Simulation summary

Within DFT (r2SCAN), the P_In-P_In associate in indium phosphide (charge 0, C1 symmetry, local vibrational mode: the 12th highest of 15 found about its light atoms, shared by the defect's P and P, in a phonon gap) (remark: further local modes may be missing) is found to have a share of the mode's kinetic energy on the defect's P with the shorter distance to its nearest P of 0.49, a fraction of the mode's kinetic energy on the defect P whose nearest-P distance is the longer of 0.10, a modal kinetic energy fraction (one P at 2.22 Å from the defect P) of 0.08, a fractional contribution to the mode kinetic energy from an In atom in the neighbourhood of the defect of 0.05, a modal kinetic energy fraction (one P at 2.19 Å from the defect P) of 0.04 and a modal kinetic energy fraction (one P at 2.29 Å from the defect P) of 0.04. The Va_Re-C_i associate in Al6Re intermetallic [Cmcm] was studied in DFT (r2SCAN) (remark: a host atom left its site as it relaxed; may depend on the cell's size), where its relaxation volume in a 224-site supercell equals -1.4 Å³, its shortest defect–Al distance equals 2.00 Å and its separation between the C defect and the vacancy center equals 1.89 Å. amorphous Ta45C30N25 (melt-quenched) was studied in DFT-PBEsol (remark: some light atoms bonded to each other; a learned potential made the glass), where its density of states at the Fermi energy N(EF) equals 0.30 states/(eV atom). The S_N-B_Al associate in aluminum nitride (charge 0, spin 1/2, about Cs symmetry, nucleus: Al with 4 N at 1.86 to 1.90 Å, 4.81 Å from the atom with the most spin, mean of 2 alike) was studied in PBEsol on HSE06 geometries (remark: this charge is never the stable one), where its ²⁷Al CQ equals 2.15 MHz and its Voronoi spin population of the atom equals 0.006 electrons. Within rev-vdW-DF2, the band of the symmetric N-H stretch of NH2 bonded to Si (one mode per cell) at the reacting site after the step N-H* + HfBr4 → N-HfBr3* + HBr on β-Si3N4(0001) surface terminated with 6.0 NH2 and 6.0 NH per nm² (1.5 nm² cell) (remark: such values missed their lab check in r2SCAN+rVV10; the product may have lower forms) is found to have an ω_harm of 3394 cm-1. An In atom (bonded to 6 O at 2.07 to 2.54 Å) in amorphous In-Ga-O with In:Ga = 1:2 (defect-free, quenched sample 6) was studied in LAK on r2SCAN geometries (remark: such values missed their lab check, which had only other elements; a learned potential made the glass), where its quadrupole coupling constant C_Q of ¹¹⁵In equals 286 MHz. Within DFT (r2SCAN), substitutional Li on the Ru site in amorphous Ru70Ta30 (mean over sites) (remark: this method missed its lab check; a learned potential made the glass; only 2 sites gave a value; sites were chosen for an easy hop of the host's atom) is found to have a Q − Q_self for the vacancy hop, with Ru as the self-diffusing atom (barrier difference less binding) of -0.49 eV. Within DD-r2SCAN, Ca on Hf's site next to a vacancy of O in monoclinic HfO2 [P21/c] (on the O site with 3 Hf neighbours at a mean 2.08 Å, net spin 0 μB at charge +2 and 1 μB at charge +1, in a metastable form at charge +2) (remark: may be a broken-symmetry spin state; one charge is never the lowest (negative U); such values missed their lab check) is found to have an effective vibrational quantum ħΩ at charge +2 along the generalized coordinate Q between charge states +2 and +1 of 26 meV, a reorganization energy in charge state +1, from the optimized geometry of charge state +2 of 1.38 eV, a S (q = +1, from the q = +2 geometry) of 42, an effective vibrational quantum ħΩ at charge +1 along the generalized coordinate Q between charge states +2 and +1 of 28 meV and a PL band width W(0 K) for electron capture by the +2 state of 0.55 eV. An O atom (bonded to 3 Ga; 2.85 Å from the defect) at an O vacancy (charge 0; the missing O was bonded to 3 Ga; nearest metals Ga at 1.4 Å, Ga at 1.7 Å, Ga at 2.1 Å, Ga at 3.1 Å and Ga at 3.6 Å) in amorphous In-Ga oxide (In:Ga = 1:5) was studied in HSE06 on r2SCAN geometries (remark: such values missed their lab check; a learned potential made the glass), where its ¹⁷O C_Q equals 5.12 MHz. A C atom (in C4H12HfN2; bonded to 3 H and N; one of 4 alike) of the adsorbed product of the step Hf(NMe2)3* → Hf(NMe2)2* + NMe2* (earlier: Hf(NMe2)4 dissociates at its bond to NMe2) on bare TiO2 anatase (101) surface (coverage 0.86 per nm²) was studied in r2SCAN ΔSCF on r2SCAN+rVV10 geometries (remark: not checked against measurements; the product may have lower forms), where its carbon 1s core-electron binding-energy shift relative to C bonded to 3 H and N in gaseous Hf(NMe2)4, averaged over 8 such atoms equals -0.38 eV, its initial-state part of the C 1s shift relative to C bonded to 3 H and N in gaseous Hf(NMe2)4, a mean over 8 such atoms equals 0.98 eV and its final-state part of the C 1s binding-energy shift vs. the mean of 8 C atoms bonded to 3 H and N in gas-phase Hf(NMe2)4 equals -1.36 eV. Within r2SCAN+rVV10, the band of the Si-Cl stretch of Cl bonded to Si (one mode per cell) at the reacting site after the step SiHCl3(g) → SiHCl2* + Cl* (at two neighbouring top atoms (bare Si and bare Si)) on otherwise hydrogen-terminated Si(111) surface (1.2 nm² cell) (remark: the product may have lower forms) is found to have a mean internuclear distance r of the bonds taking part in the stretch of 2.083 Å and a Cartesian interatomic force constant along the bond of 13.1 eV/Å². gaseous AlMe(NH2) (name: amido(methyl)aluminium) was studied in binary-encounter-Bethe (BEB) theory on G0W0 levels//ωB97X-D3(BJ) (remark: this method missed its lab check), where its peak electron-impact TICS equals 9.74 Å². The V_Al–Br complex in cobalt aluminide [Pm-3m] (Br next to 8 Co and 6 Al, including the vacancy's formation, Br taken from Br2 gas, removed Al referred to the pure element) was studied in RPBE on rescaled r2SCAN geometries (remark: not checked against measurements; run without spin, though r2SCAN would give the crystal moments), where its solution energy without ZPE correction equals 5.52 eV and its ZPE-corrected solution energy (ZPE from r2SCAN) equals 5.53 eV. Within harmonic transition-state theory on rev-vdW-DF2, the dissociation of adsorbed CH3CH2I into adsorbed C2H5 and I on N(CH3)2-precovered Mo(110) (4.5 N(CH3)2 per nm²) (1.12 nm² cell) (remark: this method missed its lab check on clean surfaces' barriers; the layer rearranges into a higher form than its reference, and a lower one may exist; the barrier may be too low, as DFT didn't follow the whole path; any barrier to entering the layer is left out) is found to have a log10(reaction probability per collision from the gas) at 300 °C, site blocking by the layer ignored of 0.0. Within LDA on r2SCAN+rVV10 geometries, a shorted capacitor of polar (Pca21) Hf0.5Zr0.5O2 (001) between O-ended IrO2(100) electrodes (8 cation planes thick, ordered alloy, rutile IrO2 strained to fit the film, abrupt single-domain model, polarization counted from cubic fluorite, with 1/2 N added for each outermost cation at its top interface, polarized toward the top interface) (remark: the same calculation in HSE06 missed its lab check) is found to have an electron injection barrier at the electrode from which the polarization points away of 3.00 eV, an electron barrier height for polarization directed toward the interface of 2.26 eV, a p-type Schottky barrier with polarisation pointing away from the interface of 0.94 eV and a depth of the valence-band maximum below the electrode Fermi level (P toward the interface) of 1.68 eV. Within PBEsol ΔSCF on r2SCAN+rVV10 geometries, a surface O atom (bonded to O and 3 La; 1.5 Å below the adsorbate-free surface's top heavy atom) beside reacted XeF2 (split into Xe (on La) and 2 × F (on La)) on clean hexagonal La2O3(0001) (coverage 0.83 per nm²) (remark: its lab check passed, but had no case like this; the substrate's O line converged slowly; other products may be lower; a little less sure, as it converged slowly) is found to have an O 1s CLS relative to the substrate component of 2.89 eV. Within rev-vdW-DF2, a single P-for-S substitution in a freestanding 2H-WS2 monolayer strained in plane to εxx = εyy = −2% (remark: depends on the cell's size; a carrier spreads over the cell; not checked against measurements) is found to have a formation energy when neutral (from black P and α-S) of 2.06 eV. Within DFT (r2SCAN), an O atom (bonded to 4 In; 2.52 Å from the defect) at an O vacancy holding one H (charge +1; as H on metal; the missing O was bonded to 3 In; nearest metals In at 1.9 Å, In at 2.0 Å, In at 2.1 Å, Zn at 3.5 Å and In at 3.5 Å) in amorphous In-Zn oxide (In:Zn = 5:1) (remark: such values missed their lab check; a learned potential made the glass; the sign means little, as η is near 1) is found to have a ¹⁷O C_Q of -2.36 MHz and an asymmetry parameter η of the electric field gradient tensor of 0.94. the transition state in the aqueous oxidation of the Ge-Ge bond of GeH3-GeH3 (a cluster model of germanium) by peracetic acid (3 further explicit waters, etchant at 1 mol/L, one-step oxidation; at this point: 2 Ge-O bonds form, Ge-Ge breaks, O-O breaks and H transfer) was studied in B3LYP-D4/C-PCM, where its interatomic distance r(Ge-Ge) for the bond to the departing group equals 2.596 Å, its absolute value of the imaginary frequency equals 547 cm-1, its germanium–oxygen separation along the forming bond equals 2.401 Å and its angle between the incoming and leaving groups at the reaction center equals 57 degrees. Within rev-vdW-DF2, an ordered monolayer of the sulfonic acid C6H6O3S (R-SO3H → RSO3* + H*, R = phenyl, H* on a surface anion) on bare tetragonal SrTiO3(001), SrO-ended (4.95 molecules per nm², 3 per cell) (remark: not checked against measurements; includes a rearrangement of the surface) is found to have a reaction energy per molecule relative to the uncoated surface and gas-phase molecules (negative = favorable) of -2.66 eV and an area-normalized reaction energy with respect to the uncoated substrate and the vapor (negative values favorable) of -13.2 eV/nm². Within r2SCAN+rVV10, Ba- and Nb-codoped o-Hf0.5Zr0.5O2 (Pca2₁), Ba at 6.25% and Nb at 12.5% of the cation sublattice (stress-free, one quasi-random Hf13Zr13Nb4Ba2O64 cell, uniform polarization reversal through the tetragonal structure) (remark: this method missed its lab check; real films switch at far lower fields) is found to have an intrinsic coercive field from the maximum slope of the switching path, forward of 12.0 MV/cm and a theoretical intrinsic coercivity from the steepest slope of the polarization-reversal path, backward of 12.4 MV/cm. the gas-phase ion-pair formation e⁻ + Y(OH)(OiPr)2 → Y(OH)(OiPr)⁺ + OiPr⁻ + e⁻ was studied in ωB97M-V//ωB97X-D3(BJ) (remark: not checked against measurements), where its thermochemical reaction threshold ΔE(0 K) equals 8.56 eV. Within DFT (r2SCAN), interstitial H in the SiO2/Si(111) interface region (0.1 Å into the amorphous SiO2 from interface 1, bonded to 2 Si at charge +1, bonded to 1 Si at charge -1) (remark: one site in one model; the same calculation in HSE06 missed its lab check) is found to have a trap energy ET − EV for the +1/-1 transition, referenced to the Si valence band of 0.45 eV. A Ce_Ga center in gallium nitride (charge +1, no free-carrier scattering, 1e20 defects/cm³, averaged over directions) was studied in HSE06 (partly with r2SCAN force constants) + T-matrix and Boltzmann transport (remark: the same calculation in r2SCAN missed its lab check on dopants that give free carriers), where its lattice thermal conductivity at 300 K with defect scattering from the mass difference only equals 145 W/m-K.